DFT results

When Ni6AuZnN2 (Fm-3m) is calculated with r2SCAN meta-GGA, the magnetisation μ0M is 0.050 T and the spin polarization at the Fermi level is -31 %. When Fe5Ir (P4/mmm, #123) is calculated with r2SCAN meta-GGA, the magnetisation μ0M is 2.32 T and the spin polarization at the Fermi level is -39 %.